DFT results

Q: What does HSE06 ΔSCF on r2SCAN+rVV10 geometries give for an Al atom (in C5H13AlO; bonded to 2 C and O, and to O of the surface) of reacted AlMe2(OiPr) (turned into C5H14AlO2 (with OH from the slab, on Si)) on OH/H-terminated Si₀.₅Ge₀.₅(100) (OH on Si and H on Ge of each dimer, alternating sides along the row) (0.82 nm⁻² coverage) (remark: its lab check passed, but had no case like this; one random arrangement of the alloy; its calibration, in a metal, may not carry over; other products may be lower)?
A: The binding energy Eb of the aluminum 2p3/2 level with respect to the vacuum level of the surface without adsorbates (calibrated to one measured line) is 77.59 eV.

Task: estimate the HSE06 ΔSCF on r2SCAN+rVV10 geometries result for a surface Al atom (bonded to 5 O, and to N of the adsorbate; 0.9 Å below the adsorbate-free surface's top heavy atom) beside reacted SiMe3(NMe2) (split into C4H12NSi (on Al and O) and CH3 (on Al)) on bare amorphous Al2O3 (coverage 0.90 per nm²) (remark: its lab check passed, but had no case like this; one small patch, and a learned potential made the glass; its calibration, in a metal, may not carry over; other products may be lower).
Answer: binding energy Eb of the aluminum 2p3/2 level with respect to the vacuum level of the surface without adsorbates (calibrated to one measured line) 80.19 eV

Q: What does r2SCAN ΔSCF on r2SCAN+rVV10 geometries give for a surface Al atom (bonded to 3 N, and to F of the adsorbate; 1.7 Å below the adsorbate-free surface's top heavy atom) beside reacted CF2 (split into C (on Al and N) and 2 × F (on Al)) on AlN(0001), with three F for every four top Al atoms (coverage 1.00 per nm²) (remark: its lab check passed, but had no case like this; the slab has an unscreened polarization field; the slab's own field lowers the top's lines by roughly 0.55 eV against the substrate's; its calibration, in a metal, may not carry over; other products may be lower)?
A: The binding energy Eb of the aluminum 2p3/2 level with respect to the vacuum level of the surface without adsorbates (calibrated to one measured line) is 79.98 eV.

Task: estimate the HSE06 ΔSCF on r2SCAN+rVV10 geometries result for an Al atom (in C2H6AlO; bonded to O and C, and to 2 O of the surface) of the adsorbed product of the step O-AlEt2* + H2O → O-AlEt(OH)* + C2H6 (earlier: AlEt3 monomer binds at O-H and loses Et as C2H6) on hydroxylated hexagonal La2O3(0001), with 10.0 OH per nm² (coverage 0.83 per nm²) (remark: its lab check passed, but had no case like this; one of several forms of this termination; the surface is metastable, as it has a lower form; its calibration, in a metal, may not carry over; the product may have lower forms; a little less sure, as it converged slowly).
Answer: binding energy Eb of the aluminum 2p3/2 level with respect to the vacuum level of the surface without adsorbates (calibrated to one measured line) 76.88 eV

Task: estimate the PBEsol ΔSCF on r2SCAN+rVV10 geometries result for an Al atom (bonded to 2 C and Cl, and to O of the surface) of intact adsorbed AlMe2Cl on hydroxylated anatase TiO₂(001) slab with 4.7 terminally bound OH per nm² of surface (0.78 nm⁻² coverage) (remark: its lab check passed, but had no case like this; the real surface's full reconstruction is left out; its calibration, in a metal, may not carry over; at best metastable, as a reacted form is lower).
Answer: binding energy Eb of the aluminum 2p3/2 level with respect to the vacuum level of the surface without adsorbates (calibrated to one measured line) 78.22 eV

Q: What does PBEsol ΔSCF on r2SCAN+rVV10 geometries give for an Al atom (bonded to 3 N of the surface) of reacted AlEt3 (split into Al (on N) and 3 × C2H5 (on Si)) on clean β-Si₃N₄(0001) slab (0.67 nm⁻² coverage) (remark: its lab check passed, but had no case like this; the surface is metastable, as it has a lower form; its calibration, in a metal, may not carry over; other products may be lower)?
A: The binding energy Eb of the aluminum 2p3/2 level with respect to the vacuum level of the surface without adsorbates (calibrated to one measured line) is 80.09 eV.

Task: estimate the RPBE ΔSCF on r2SCAN+rVV10 geometries result for an Al atom (in C4H10AlO; bonded to O and C, and to 2 N and 2 Ti of the surface) of the adsorbed product of the step AlMe2(OiPr) → AlMe(OiPr)* + Me* on bare TiN(100) (coverage 0.86 per nm²) (remark: its lab check passed, but had no case like this; the program warned about the relaxation's electronic state; its calibration, in a metal, may not carry over; the product may have lower forms).
Answer: EB(Al 2p3/2) (EF = 0, calibrated to one experimental line) 74.06 eV

Task: estimate the HSE06 ΔSCF on r2SCAN+rVV10 geometries result for an Al atom (bonded to 3 N, and to O of the surface) of intact adsorbed Al(NMe2)3 on hydroxylated monoclinic HfO2(-111), with 2.3 terminal OH and 2.3 bridging OH per nm² (coverage 0.76 per nm²) (remark: its lab check passed, but had no case like this; its calibration, in a metal, may not carry over).
Answer: binding energy Eb of the aluminum 2p3/2 level with respect to the vacuum level of the surface without adsorbates (calibrated to one measured line) 78.29 eV

Q: What does HSE06 ΔSCF on r2SCAN+rVV10 geometries give for an Al atom (in AlCl2; bonded to 2 Cl, and to Cl of the surface) of reacted AlMeCl2 (split into AlCl3 (with Cl from the slab, with no bond to the surface) and CH3 (on Si)) on Cl/Si(100)-(2×1) (1 ML, one Cl per dimer atom) (0.85 nm⁻² coverage) (remark: its lab check passed, but had no case like this; its calibration, in a metal, may not carry over; other products may be lower)?
A: The binding energy Eb of the aluminum 2p3/2 level with respect to the vacuum level of the surface without adsorbates (calibrated to one measured line) is 81.13 eV.

Task: estimate the HSE06 ΔSCF on r2SCAN+rVV10 geometries result for an Al atom (in C4H10AlO3; bonded to O and C, and to 2 O of the surface) of the adsorbed product of the step O-AlEt2* + O3 → O-AlEt(OOOEt)* (earlier: AlEt3 monomer binds at O-H and loses Et as C2H6) on (101) face of alpha-cristobalite SiO₂ carrying 4.9 hydroxyls per square nanometre as single silanols (0.61 nm⁻² coverage) (remark: its lab check passed, but had no case like this; its calibration, in a metal, may not carry over; the product may have lower forms).
Answer: binding energy Eb of the aluminum 2p3/2 level with respect to the vacuum level of the surface without adsorbates (calibrated to one measured line) 79.44 eV

Task: estimate the RPBE ΔSCF on r2SCAN+rVV10 geometries result for an Al atom (in C2H6Al; bonded to 2 C, and to 3 Rh of the surface) of the adsorbed product of the step AlMe3 → AlMe2* + Me* on clean Rh(111) surface (1.01 nm⁻² coverage) (remark: its lab check passed, but had no case like this; its calibration, in a metal, may not carry over; the product may have lower forms).
Answer: EB(Al 2p3/2) (EF = 0, calibrated to one experimental line) 72.60 eV

Task: estimate the RPBE ΔSCF on r2SCAN+rVV10 geometries result for a surface Al atom (bonded to 6 Al, and to F of the adsorbate; 0.4 Å above the adsorbate-free surface's top heavy atom; one of 2 alike) beside reacted MoF6 (split into F4Mo (on Al) and 2 × F (on Al)) on clean Al(111) surface (0.91 nm⁻² coverage) (remark: its lab check passed, but had no case like this; other products may be lower).
Answer: EB(Al 2p3/2) (EF = 0, calibrated to one experimental line) 73.29 eV and EB(Al 2p3/2) − EB(substrate Al 2p3/2) 0.64 eV